Q: What does r²SCAN + one-dimensional multiphonon theory with HSE06 coupling give for aluminum on the carbon site in 4H-SiC (P6_3mc, no. 186) (hexagonal C site, spin moment 1 μB in charge state 0 and 0 μB in charge state -1, metastable in charge state -1) (remark: the same atoms are lower as another defect; other routes probably dominate; such values missed their lab check badly, and real capture can be far faster)?
A: The electron capture cross-section σn at 300 K via direct multiphonon emission, defect charge q = 0 before capture is 5.9e-19 cm².

Q: What does HISS + one-dimensional multiphonon theory with HSE06 coupling give for Ta on Al's site in wurtzite AlN (P63mc) (net spin 0 μB at charge +2 and 1 μB at charge +1) (remark: from an extrapolated curve; other routes probably dominate; such values missed their lab check badly, and real capture can be far faster)?
A: The electron capture cross-section σn at 300 K via direct multiphonon emission, defect charge q = +2 before capture is 4.4e-24 cm².